Crystal & Space group & Case & Method & Remark & Result \\
\hline
cubic BN & - & pair made of a magnesium substitutional on boron and a magnesium substitutional on boron (MgB–MgB), lowest-energy configuration for each charge state & HSE06 & not checked against measurements & change in defect formation energy at -1.5% volumetric strain under hydrostatic deformation, charge state 0 756 meV; change in defect formation energy at +1.5% volumetric strain under hydrostatic deformation, charge state 0 -742 meV; strain-induced change in formation energy of the defect in charge state 0, most favourable orientation, (001) biaxial strain of -2% 1332 meV; strain-induced change in formation energy of the defect in charge state 0, most favourable orientation, (001) biaxial strain of +2% -1692 meV; ΔE_form (-1% strain, uniaxial stress ∥ [110], q = 0, most stable orientation) 256 meV; ΔE_form (+1% strain, uniaxial stress ∥ [110], q = 0, most stable orientation) -455 meV \\
monoclinic HfO2 & P21/c & F on O's site next to Sc on Hf's site, in its lowest form at each charge & HSE06 & the supercell may bias an open shell's anisotropy; not checked against measurements & ΔE_f (q = +1, E_F = E_VBM) at a hydrostatic volume change ΔV/V_0 = -1.5% 3 meV; ΔE_f (q = +1, E_F = E_VBM) at a hydrostatic volume change ΔV/V_0 = +1.5% -20 meV; strain-induced shift in formation energy under -2% in-plane biaxial strain on (001), q = +1, E_F = E_VBM -40 meV; strain-induced shift in formation energy under +2% in-plane biaxial strain on (001), q = +1, E_F = E_VBM -51 meV; ΔE_f (q = +1, E_F = E_VBM) at -1% strain under uniaxial stress along [100] -7 meV; ΔE_f (q = +1, E_F = E_VBM) at +1% strain under uniaxial stress along [100] -4 meV \\
c-In₂O₃ & - & pair made of a fluorine substitutional on oxygen and a zinc substitutional on indium (FO–ZnIn), lowest-energy configuration for each charge state & HSE06 & the supercell may bias an open shell's anisotropy; not checked against measurements & ΔE_f (q = +1, E_F = E_VBM) at a hydrostatic volume change ΔV/V_0 = -1.5% -40 meV; ΔE_f (q = +1, E_F = E_VBM) at a hydrostatic volume change ΔV/V_0 = +1.5% 32 meV; change in defect formation energy at -2% biaxial strain in the (001) plane, most favorable orientation, charge state +1, Fermi level at the VBM -140 meV; change in defect formation energy at +2% biaxial strain in the (001) plane, most favorable orientation, charge state +1, Fermi level at the VBM -24 meV; change in defect formation energy at -1% strain under uniaxial stress along [110] for charge state +1, most favorable orientation, Fermi level at the VBM -62 meV; change in defect formation energy at +1% strain under uniaxial stress along [110] for charge state +1, most favorable orientation, Fermi level at the VBM -17 meV \\
zinc-blende GaAs & F-43m & S on As's site next to Sn on Ga's site, in its lowest form at each charge & HSE06 & the pair may not be bound & ΔE_f (q = +2, E_F = E_VBM) at a hydrostatic volume change ΔV/V_0 = -1.5% 78 meV; ΔE_f (q = +2, E_F = E_VBM) at a hydrostatic volume change ΔV/V_0 = +1.5% -76 meV; change in defect formation energy at -2% biaxial strain in the (001) plane, most favorable orientation, charge state +2, Fermi level at the VBM 276 meV; change in defect formation energy at +2% biaxial strain in the (001) plane, most favorable orientation, charge state +2, Fermi level at the VBM 153 meV; change in defect formation energy at -1% strain under uniaxial stress along [110] for charge state +2, most favorable orientation, Fermi level at the VBM 146 meV; change in defect formation energy at +1% strain under uniaxial stress along [110] for charge state +2, most favorable orientation, Fermi level at the VBM 36 meV \\
ZnTe & - & bismuth substitutional on zinc (BiZn), lowest-energy configuration for each charge state & HSE06 & not checked against measurements & change in defect formation energy at -1.5% volumetric strain under hydrostatic deformation, charge state 0 124 meV; change in defect formation energy at +1.5% volumetric strain under hydrostatic deformation, charge state 0 -122 meV; strain-induced change in formation energy of the defect in charge state 0, most favourable orientation, (001) biaxial strain of -2% 136 meV; strain-induced change in formation energy of the defect in charge state 0, most favourable orientation, (001) biaxial strain of +2% -167 meV; ΔE_form (-1% strain, uniaxial stress ∥ [110], q = 0, most stable orientation) 25 meV; ΔE_form (+1% strain, uniaxial stress ∥ [110], q = 0, most stable orientation) -49 meV \\
ZnO & - & pair made of a lithium substitutional on zinc and a silicon substitutional on zinc (LiZn–SiZn), lowest-energy configuration for each charge state & HSE06 & not checked against measurements & ΔE_f (q = +1, E_F = E_VBM) at a hydrostatic volume change ΔV/V_0 = -1.5% -68 meV; ΔE_f (q = +1, E_F = E_VBM) at a hydrostatic volume change ΔV/V_0 = +1.5% 54 meV; strain-induced shift in formation energy under -2% in-plane biaxial strain on (001), q = +1, E_F = E_VBM -72 meV; strain-induced shift in formation energy under +2% in-plane biaxial strain on (001), q = +1, E_F = E_VBM 34 meV; change in defect formation energy at -1% strain under uniaxial stress along [100] for charge state +1, most favorable orientation, Fermi level at the VBM 4 meV; change in defect formation energy at +1% strain under uniaxial stress along [100] for charge state +1, most favorable orientation, Fermi level at the VBM 21 meV \\
hexagonal La₂O₃ & - & pair made of an aluminum substitutional on lanthanum and a nitrogen substitutional on oxygen (AlLa–NO), lowest-energy configuration for each charge state & HSE06 & the supercell may bias an open shell's anisotropy; not checked against measurements & ΔE_f (q = +2, E_F = E_VBM) at a hydrostatic volume change ΔV/V_0 = -1.5% 2 meV; ΔE_f (q = +2, E_F = E_VBM) at a hydrostatic volume change ΔV/V_0 = +1.5% -19 meV; strain-induced shift in formation energy under -2% in-plane biaxial strain on (001), q = +2, E_F = E_VBM -211 meV; strain-induced shift in formation energy under +2% in-plane biaxial strain on (001), q = +2, E_F = E_VBM 260 meV; change in defect formation energy at -1% strain under uniaxial stress along [100] for charge state +2, most favorable orientation, Fermi level at the VBM -13 meV; change in defect formation energy at +1% strain under uniaxial stress along [100] for charge state +2, most favorable orientation, Fermi level at the VBM -40 meV \\
4H-SiC & P63mc & O on C's site next to Sc on Si's site, in its lowest form at each charge & HSE06 & not checked against measurements & ΔE_f (q = +1, E_F = E_VBM) at a hydrostatic volume change ΔV/V_0 = -1.5% 136 meV; ΔE_f (q = +1, E_F = E_VBM) at a hydrostatic volume change ΔV/V_0 = +1.5% -134 meV; strain-induced shift in formation energy under -2% in-plane biaxial strain on (001), q = +1, E_F = E_VBM 524 meV; strain-induced shift in formation energy under +2% in-plane biaxial strain on (001), q = +1, E_F = E_VBM -384 meV; change in defect formation energy at -1% strain under uniaxial stress along [100] for charge state +1, most favorable orientation, Fermi level at the VBM 113 meV; change in defect formation energy at +1% strain under uniaxial stress along [100] for charge state +1, most favorable orientation, Fermi level at the VBM -78 meV \\
wurtzite GaN & P63mc & Ca on Ga's site next to Ca on Ga's site, in its lowest form at each charge & HSE06 & the pair may not be bound; not checked against measurements & ΔE_f (q = -2, E_F = E_VBM) at a hydrostatic volume change ΔV/V_0 = -1.5% 430 meV; ΔE_f (q = -2, E_F = E_VBM) at a hydrostatic volume change ΔV/V_0 = +1.5% -423 meV; strain-induced shift in formation energy under -2% in-plane biaxial strain on (001), q = -2, E_F = E_VBM 893 meV; strain-induced shift in formation energy under +2% in-plane biaxial strain on (001), q = -2, E_F = E_VBM -1250 meV; change in defect formation energy at -1% strain under uniaxial stress along [100] for charge state -2, most favorable orientation, Fermi level at the VBM 78 meV; change in defect formation energy at +1% strain under uniaxial stress along [100] for charge state -2, most favorable orientation, Fermi level at the VBM -241 meV \\
low quartz (SiO₂) & - & pair made of a germanium substitutional on silicon and a magnesium substitutional on silicon (GeSi–MgSi), lowest-energy configuration for each charge state & HSE06 & not checked against measurements & ΔE_f (q = -2, E_F = E_VBM) at a hydrostatic volume change ΔV/V_0 = -1.5% 53 meV; ΔE_f (q = -2, E_F = E_VBM) at a hydrostatic volume change ΔV/V_0 = +1.5% -54 meV; strain-induced shift in formation energy under -2% in-plane biaxial strain on (001), q = -2, E_F = E_VBM 164 meV; strain-induced shift in formation energy under +2% in-plane biaxial strain on (001), q = -2, E_F = E_VBM -189 meV; change in defect formation energy at -1% strain under uniaxial stress along [100] for charge state -2, most favorable orientation, Fermi level at the VBM 10 meV; change in defect formation energy at +1% strain under uniaxial stress along [100] for charge state -2, most favorable orientation, Fermi level at the VBM -85 meV \\
beta-Si₃N₄ & - & pair made of a boron substitutional on silicon and a titanium substitutional on silicon (BSi–TiSi), lowest-energy configuration for each charge state & HSE06 & the pair may not be bound; the supercell may bias an open shell's anisotropy; not checked against measurements & ΔE_f (q = -2, E_F = E_VBM) at a hydrostatic volume change ΔV/V_0 = -1.5% 60 meV; ΔE_f (q = -2, E_F = E_VBM) at a hydrostatic volume change ΔV/V_0 = +1.5% -70 meV; strain-induced shift in formation energy under -2% in-plane biaxial strain on (001), q = -2, E_F = E_VBM -72 meV; strain-induced shift in formation energy under +2% in-plane biaxial strain on (001), q = -2, E_F = E_VBM -76 meV; change in defect formation energy at -1% strain under uniaxial stress along [100] for charge state -2, most favorable orientation, Fermi level at the VBM -50 meV; change in defect formation energy at +1% strain under uniaxial stress along [100] for charge state -2, most favorable orientation, Fermi level at the VBM -67 meV \\
diamond (C) & - & pair made of a substitutional aluminum impurity and a substitutional tin impurity (AlC–SnC), lowest-energy configuration for each charge state & HSE06 & the pair may not be bound & ΔE_f (q = -1, E_F = E_VBM) at a hydrostatic volume change ΔV/V_0 = -1.5% 1095 meV; ΔE_f (q = -1, E_F = E_VBM) at a hydrostatic volume change ΔV/V_0 = +1.5% -1073 meV; change in defect formation energy at -2% biaxial strain in the (001) plane, most favorable orientation, charge state -1, Fermi level at the VBM 2127 meV; change in defect formation energy at +2% biaxial strain in the (001) plane, most favorable orientation, charge state -1, Fermi level at the VBM -2933 meV; change in defect formation energy at -1% strain under uniaxial stress along [110] for charge state -1, most favorable orientation, Fermi level at the VBM 408 meV; change in defect formation energy at +1% strain under uniaxial stress along [110] for charge state -1, most favorable orientation, Fermi level at the VBM -814 meV \\
monoclinic ZrO2 & P21/c & Mg on Zr's site next to Mg on Zr's site, in its lowest form at each charge & HSE06 & the pair may not be bound; not checked against measurements & ΔE_f (q = -4, E_F = E_VBM) at a hydrostatic volume change ΔV/V_0 = -1.5% 96 meV; ΔE_f (q = -4, E_F = E_VBM) at a hydrostatic volume change ΔV/V_0 = +1.5% -37 meV; strain-induced shift in formation energy under -2% in-plane biaxial strain on (001), q = -4, E_F = E_VBM 432 meV; strain-induced shift in formation energy under +2% in-plane biaxial strain on (001), q = -4, E_F = E_VBM -308 meV; ΔE_f (q = -4, E_F = E_VBM) at -1% strain under uniaxial stress along [100] 164 meV; ΔE_f (q = -4, E_F = E_VBM) at +1% strain under uniaxial stress along [100] -158 meV \\
C-type Y₂O₃ & - & pair made of a germanium substitutional on yttrium and the hydrogen interstitial (Ge_Y–Hᵢ), lowest-energy configuration for each charge state & HSE06 & not checked against measurements & ΔE_f (q = +2, E_F = E_VBM) at a hydrostatic volume change ΔV/V_0 = -1.5% -98 meV; ΔE_f (q = +2, E_F = E_VBM) at a hydrostatic volume change ΔV/V_0 = +1.5% 79 meV; change in defect formation energy at -2% biaxial strain in the (001) plane, most favorable orientation, charge state +2, Fermi level at the VBM -153 meV; change in defect formation energy at +2% biaxial strain in the (001) plane, most favorable orientation, charge state +2, Fermi level at the VBM 117 meV; change in defect formation energy at -1% strain under uniaxial stress along [110] for charge state +2, most favorable orientation, Fermi level at the VBM -39 meV; change in defect formation energy at +1% strain under uniaxial stress along [110] for charge state +2, most favorable orientation, Fermi level at the VBM 2 meV \\
hafnon (HfSiO₄) & - & pair made of a phosphorus substitutional on silicon and an yttrium substitutional on hafnium (PSi–YHf), lowest-energy configuration for each charge state & HSE06 & not checked against measurements & change in defect formation energy at -1.5% volumetric strain under hydrostatic deformation, charge state 0 145 meV; change in defect formation energy at +1.5% volumetric strain under hydrostatic deformation, charge state 0 -146 meV; formation enthalpy change of the defect in charge state 0 with -2% equibiaxial strain in the (001) plane 361 meV; formation enthalpy change of the defect in charge state 0 with +2% equibiaxial strain in the (001) plane -362 meV; ΔE_form (-1% strain, uniaxial stress ∥ [100], q = 0, most stable orientation) 85 meV; ΔE_form (+1% strain, uniaxial stress ∥ [100], q = 0, most stable orientation) -87 meV \\
Si & - & pair made of a substitutional selenium impurity and a substitutional selenium impurity (SeSi–SeSi), lowest-energy configuration for each charge state & HSE06 & - & change in defect formation energy at -1.5% volumetric strain under hydrostatic deformation, charge state 0 78 meV; change in defect formation energy at +1.5% volumetric strain under hydrostatic deformation, charge state 0 -79 meV; strain-induced change in formation energy of the defect in charge state 0, most favourable orientation, (001) biaxial strain of -2% 21 meV; ΔE_form (-1% strain, uniaxial stress ∥ [110], q = 0, most stable orientation) -7 meV; ΔE_form (+1% strain, uniaxial stress ∥ [110], q = 0, most stable orientation) -53 meV \\
rutile SnO2 & P42/mnm & Sb on Sn's site next to a vacancy of Sn, in its lowest form at each charge & HSE06 & the supercell may bias an open shell's anisotropy; not checked against measurements & ΔE_f (q = -2, E_F = E_VBM) at a hydrostatic volume change ΔV/V_0 = -1.5% 82 meV; ΔE_f (q = -2, E_F = E_VBM) at a hydrostatic volume change ΔV/V_0 = +1.5% -109 meV; strain-induced shift in formation energy under -2% in-plane biaxial strain on (001), q = -2, E_F = E_VBM 187 meV; strain-induced shift in formation energy under +2% in-plane biaxial strain on (001), q = -2, E_F = E_VBM -303 meV; change in defect formation energy at -1% strain under uniaxial stress along [100] for charge state -2, most favorable orientation, Fermi level at the VBM 19 meV; change in defect formation energy at +1% strain under uniaxial stress along [100] for charge state -2, most favorable orientation, Fermi level at the VBM -33 meV \\
GaP & - & palladium substitutional on gallium (PdGa), lowest-energy configuration for each charge state & HSE06 & the spin is unsure; not checked against measurements & change in defect formation energy at -1.5% volumetric strain under hydrostatic deformation, charge state 0 -6 meV; change in defect formation energy at +1.5% volumetric strain under hydrostatic deformation, charge state 0 5 meV; strain-induced change in formation energy of the defect in charge state 0, most favourable orientation, (001) biaxial strain of -2% -18 meV; strain-induced change in formation energy of the defect in charge state 0, most favourable orientation, (001) biaxial strain of +2% 1 meV; ΔE_form (-1% strain, uniaxial stress ∥ [110], q = 0, most stable orientation) -3 meV; ΔE_form (+1% strain, uniaxial stress ∥ [110], q = 0, most stable orientation) 1 meV \\
α-Al₂O₃ & - & pair made of a calcium substitutional on aluminum and a germanium substitutional on aluminum (CaAl–GeAl), lowest-energy configuration for each charge state & HSE06 & the supercell may bias an open shell's anisotropy; not checked against measurements & ΔE_f (q = +2, E_F = E_VBM) at a hydrostatic volume change ΔV/V_0 = -1.5% 363 meV; ΔE_f (q = +2, E_F = E_VBM) at a hydrostatic volume change ΔV/V_0 = +1.5% -360 meV; strain-induced shift in formation energy under -2% in-plane biaxial strain on (001), q = +2, E_F = E_VBM 870 meV; strain-induced shift in formation energy under +2% in-plane biaxial strain on (001), q = +2, E_F = E_VBM -449 meV; change in defect formation energy at -1% strain under uniaxial stress along [100] for charge state +2, most favorable orientation, Fermi level at the VBM 119 meV; change in defect formation energy at +1% strain under uniaxial stress along [100] for charge state +2, most favorable orientation, Fermi level at the VBM -98 meV \\
AlN & - & pair made of a gallium substitutional on aluminum and a hafnium substitutional on aluminum (GaAl–HfAl), lowest-energy configuration for each charge state & HSE06 & not checked against measurements & change in defect formation energy at -1.5% volumetric strain under hydrostatic deformation, charge state 0 232 meV; change in defect formation energy at +1.5% volumetric strain under hydrostatic deformation, charge state 0 -226 meV; formation enthalpy change of the defect in charge state 0 with -2% equibiaxial strain in the (001) plane 462 meV; ΔE_form (-1% strain, uniaxial stress ∥ [100], q = 0, most stable orientation) 74 meV; ΔE_form (+1% strain, uniaxial stress ∥ [100], q = 0, most stable orientation) -92 meV \\
tetragonal ZrSiO₄ & I4₁/amd, #141 & pair made of an aluminum substitutional on silicon and the hydrogen interstitial (Al_Si–Hᵢ), lowest-energy configuration for each charge state & HSE06 & the supercell may bias an open shell's anisotropy; not checked against measurements & ΔE_f (q = +1, E_F = E_VBM) at a hydrostatic volume change ΔV/V_0 = -1.5% 129 meV; ΔE_f (q = +1, E_F = E_VBM) at a hydrostatic volume change ΔV/V_0 = +1.5% -127 meV; strain-induced shift in formation energy under -2% in-plane biaxial strain on (001), q = +1, E_F = E_VBM 150 meV; strain-induced shift in formation energy under +2% in-plane biaxial strain on (001), q = +1, E_F = E_VBM -105 meV; change in defect formation energy at -1% strain under uniaxial stress along [100] for charge state +1, most favorable orientation, Fermi level at the VBM 31 meV; change in defect formation energy at +1% strain under uniaxial stress along [100] for charge state +1, most favorable orientation, Fermi level at the VBM -32 meV \\